With r2SCAN, we obtain for a Hf interstitial (Hf_i) in monoclinic HfO2 (q = +2) a q_Bader(O) for one atom 4.0 Å from the defect center of -1.29 e and a q_Bader(Hf) for one atom 4.2 Å from the defect center of 2.66 e. With r2SCAN ΔSCF, we obtain for an In atom (neighbours O at 2.05, 2.07, 2.17, 2.19, 2.34 and 2.42 Å; nearest metal Zn at 3.02 Å) in reduced-density amorphous InGaZnO4 (ρ = 5.24 g cm⁻³) (defect-free, melt-quenched sample 5) (remark: not checked against measurements; a learned potential made the glass) an In 3d XPS binding energy shift vs. the mean over In atoms in the defect-free film of 0.19 eV. With ωB97X-D3(BJ), we obtain for the gas-phase reaction HF + Si(OCH3)(OSiH3)3 → CH3OH + SiF(OSiH3)3 (second reactant: a molecular model of a methoxy group; surface modeled: silica) a d(H–O) of the new bond in the first product of 0.96 angstrom, a Mayer bond order between the newly bonded H and O atoms in the first product of 0.98, a Si-F bond length in the second product (bond formed by the reaction) of 1.58 angstrom, a Mayer bond order of the second product's new silicon–fluorine bond of 1.22 and a Hirshfeld partial charge on Si at the reaction center of the second product of 0.63 e. With PBEsol ΔSCF on r2SCAN+rVV10 geometries, we obtain for a C atom (in C2H6N; bonded to 3 H and N; one of 2 alike) of the adsorbed product of the step Hf(NMe2)4 → Hf(NMe2)3* + NMe2* on pristine (110) facet of rutile-type TiO2 (adsorbed at a surface density of 0.87 × 10¹⁴ per cm²) (remark: its lab check passed, but had no case like this; the product may have lower forms) a C 1s core ionization energy (relative to the vacuum level of the surface with no adsorbate, calibrated using one experimental peak) of 291.15 eV. With binary-encounter-Bethe (BEB) theory on Hartree-Fock orbitals with an ωB97M-V threshold, we obtain for gaseous PMe2(SMe) (name: (methanethiolato)dimethylphosphine) (remark: not checked against measurements) a k_ion (Maxwellian electrons, kBT = 2 eV) of 7e-16 m³/s, a k_ion (Maxwellian electrons, kBT = 3 eV) of 4.6e-15 m³/s, a k_ion (Maxwellian electrons, kBT = 5 eV) of 2.6e-14 m³/s and a k_ion (Maxwellian electrons, kBT = 10 eV) of 1.2e-13 m³/s. Calculations on anatase TiO2 with 1 Sc for Ti and 1 F for O in 16 formula units (lowest arrangement found, stress-free, space group Pmm2, the ideal anatase cell's axes a ≤ b, single domain at 0 K and fixed strain) with LDA (remark: the same calculation in r2SCAN+rVV10 missed its lab check) yield an εr along b between E = −1 and +1 MV/cm of 56.7, a b-axis polarisation at 1 MV/cm relative to zero field of 4.93 μC cm⁻² and a dielectric energy density at an applied field of 1 MV/cm in the b direction of 2.44 J/cm³. Calculations on solid Si3NH9 (SMILES [SiH3]N([SiH3])[SiH3]) (P-1 phase, molecular solid, 2 formula units in each primitive cell) with rev-vdW-DF2 (remark: this method missed its lab check on differences between like compounds) yield a zero-point energy change on sublimation of -4.5 kJ/mol. Calculations on a threefold-coordinated Si atom with one dangling bond and three Si neighbours, near the interface between SiO2 and Si(001) (model no. 3) (distance from interface 2 into the Si: 0.9 Å) with HISS (remark: one site in one model; the same calculation in HSE06 failed its lab check) yield an effective correlation energy U_eff at charge state 0 of 1.30 eV. With harmonic transition-state theory on optB88-vdW//rev-vdW-DF2, we obtain for the dissociation of adsorbed C2H6 into adsorbed C2H5 and H on the Hf/N-terminated HfN(100) surface (remark: the same calculation in rev-vdW-DF2 missed its lab check on barriers; the program warned about an electronic state) a log₁₀ of the forward rate constant kf (s⁻¹) at 200 °C of 0.0, a log₁₀ of the forward rate constant kf (s⁻¹) at 300 °C of 2.0, a log₁₀ of the forward rate constant kf (s⁻¹) at 400 °C of 3.5, a 300 °C reverse rate constant per site at unit coverages, log10(k/s⁻¹) of -1.2 and a common logarithm of the reaction probability per molecule striking the surface from the gas at 300 °C of -9.7. With rev-vdW-DF2//r2SCAN+rVV10, we obtain for the etch step F2(g) → F (on a further Si) + F (on a further Si and a further Si), with the surface's Si-Si parted (the first reaction of F2 near the Si-Si back bond of (*Si)SiF3; once the site has reacted with 2 F2) on Si(100)-(2×1), with one F on each dimer atom (1.18 nm² cell) (remark: r2SCAN+rVV10 missed its lab check on barriers; a lower path may exist; another bond may react more easily; the saddle may be that of another motion) an activation energy from the adsorbed state of 0.13 eV, a TS energy relative to separated reactants of 0.03 eV, a backward reaction barrier of 5.56 eV and an overall activation barrier (maximum energy increase from any state to a subsequent one) of 0.13 eV. Calculations on a substitutional As atom (As_C) in cubic C [Fd-3m, no. 227] (charge state +1, free-carrier scattering neglected) with HSE06 (partly with r2SCAN force constants) + T-matrix and Boltzmann transport (remark: the same calculation in r2SCAN missed its lab check on dopants that give free carriers; from a small supercell, whose images affect the defect strongly) yield a defect concentration giving ΔκL/κL,0 = −10% at 300 K of 1.3e+18 cm^-3 and a defect concentration giving ΔκL/κL,0 = −50% at 300 K of 2.1e+19 cm^-3. Calculations on the gas-phase dissociative electron attachment e⁻ + MoO2(OMe)2 → MoO2(OMe)⁻ + OCH3 with CCSD(T)//ωB97X-D3(BJ) (remark: not checked against measurements; some of this molecule's thresholds have a large triples correction) yield a thermodynamic threshold energy at 0 K of 2.34 eV. With PBEsol ΔSCF on r2SCAN+rVV10 geometries, we obtain for a C atom (in C9H24HfN3; bonded to 3 H and N; one of 3 alike) of the adsorbed product of the step Si-H* + Hf(NEtMe)4 → Si-Hf(NEtMe)3* + HNEtMe on H/Si0.5Ge0.5(100)-(2×1) with two H per dimer, one on each atom (adsorbed at a surface density of 0.82 × 10¹⁴ per cm²) (remark: not checked against measurements; one random arrangement of the alloy; the product may have lower forms) a C 1s binding energy shift vs. C bound to 3 H and N in gaseous TEMAH of -0.49 eV. With ωB97X-D3(BJ), we obtain for gaseous SiH2(OMe2)⁻ (doublet, in loosely held pieces, anion of: (dimethyl ether)dihydridosilicon) a ZPE of 2.516 eV. Calculations on the fragmentation of gaseous ZnCl(OCH2CF3) into ZnCl and OCH2CF3⁻ upon electron capture with r2SCAN-D4//ωB97X-D3(BJ) (remark: not checked against measurements) yield a thermodynamic threshold energy at 0 K of 1.19 eV. Calculations on acid hydrolysis of the Si–N bond in the silicon nitride cluster model Si(OH)3-NHSiF3 by H3O⁺ in aqueous solution (associative pathway, 3 additional explicit waters, etchant concentration 1 mol/L) with LC-ωPBE-D3(BJ)/SMD//B3LYP-D4 (remark: this method missed its lab check; the change with temperature is unreliable; probably too high, as the hydronium must stay beside the bond; ωB97M-V's Si-N barriers are far below those from measured etch rates) yield a per-bond log10 TST rate (rate in s⁻¹) for 1 M etchant at T = 80 °C of -1.5 and a per-bond log10 TST rate (rate in s⁻¹) for 1 M etchant at T = 160 °C of -0.6. With rev-vdW-DF2 on r2SCAN+rVV10 geometries, we obtain for one Kr atom in porous organosilicate glass (SiCOH) with two methyl groups to three Si (modelled as Si27C18O45H54) (remark: not checked against measurements; the glass is a bond-switching model) a solution energy E_sol at the lowest-energy site (gas-phase reference, negative = bound, median over 5 simulation cells) of -0.23 eV. With RPBE on r2SCAN geometries, we obtain for interstitially incorporated Ga in amorphous WN (initial guess: largest voids, structure relaxed, mean across sites) (remark: the same calculation in r2SCAN missed its lab check; a learned potential made the glass; some hops end in hardly any well; the glass settled further at some sites; a lower path may be missing; other atoms move most in some hops; single hops understate the barrier to diffusion) a migration barrier of the lowest-energy single hop, relative to its starting site of 1.66 eV and a dissolution energy at the saddle point of the lowest-barrier hop, relative to bulk Ga of 2.67 eV. Calculations on anatase TiO2 with 1 Be for Ti and 2 Sb for Ti in 8 formula units (lowest arrangement found, stress-free, space group P1, the ideal anatase cell's axes a ≤ b) with LDA (remark: the same calculation in PBEsol on the r2SCAN+rVV10 structure missed its lab check) yield an optical dielectric constant ε_opt (E ∥ a) of 5.31, a bb component of the electronic dielectric tensor of 5.39 and an optical dielectric constant along the c axis of 5.18. With r2SCAN-D4//ωB97X-D3(BJ), we obtain for gaseous TeH(vinyl) (name: hydrido(vinyl)tellurium) (remark: not checked against measurements; the ion is at best metastable) an EA_adiab of -0.08 eV and a vertical photodetachment energy of the anion of 1.31 eV. Calculations on a surface Ru atom (bonded to 9 Ru, and to 2 C and Ru of the adsorbate; 0.2 Å above the adsorbate-free surface's top heavy atom; one of 3 alike) beside intact adsorbed tricarbonyl(2,3-dimethylbutadiene)ruthenium on clean Ru(0001) (adsorbed at a surface density of 0.99 × 10¹⁴ per cm²) with r2SCAN+rVV10 (remark: at best metastable, as a reacted form is lower) yield a min. Ru-Ru bond distance of 2.68 angstrom, a longest Ru–Ru bond of 2.80 angstrom, a minimum Ru–C bond distance to the adsorbed species of 2.29 angstrom, a maximum Ru–C bond distance to the adsorbate of 2.30 angstrom and a Ru–Ru bond length to the adsorbate of 2.76 angstrom. Calculations on the addition of one CH3S⁻ ligand to [Cu(H2O)4]⁺ in water to form neutral [Cu(CH3S)(H2O)2] with loss of 2 H2O (ligand, in any protonation state: methanethiolate) with PBE0-D3(BJ)/SMD//B3LYP-D4 with no outer waters (remark: the same calculation in ωB97M-V/SMD missed its lab check; the method's mean absolute error on like measurements is 8.8 log units) yield a log10 of the stability constant at 25 °C of 22.3. Calculations on the reaction HCOO* → CO2* + H* on Rh(111) with r2SCAN+rVV10//rev-vdW-DF2 (remark: not checked against measurements; the slab's lower magnetic state isn't used) yield a ΔE_rxn (species adsorbed separately) of 0.25 eV. Calculations on Li/1H-WS2 monolayer with one upper-face S monovacancy (one Li atom, no substrate) with HSE06+rVV10 on r2SCAN+rVV10 geometries (remark: not checked against measurements; the path crosses beside the opening) yield an Ea for penetration of the sheet from above, from the landing site of 5.34 eV and an Ea for penetration of the sheet from below, from the landing site of 5.12 eV.